Calculated properties

Within HSE06, Cs3NaNp2S6 (C2/m) is found to have a calculated least direct gap of 2.56 eV.

Mg3Pt12Bi intermetallic (P4/mmm, tetragonal) was studied in r²SCAN, where its resistivity times mean free path along worst axis equals 21.4 ×10⁻¹⁶ Ω m².

C16H11ClOSe (P-1) was studied in r2SCAN+rVV10, where its energy of formation equals 0.01 eV/atom.

MoOF4 (P2_1/c, monoclinic) was studied in r2SCAN+rVV10, where its mean Bader charge (Mo) equals 3.04 e, its mean Bader charge (O) equals -0.66 e and its mean Bader charge (F) equals -0.60 e.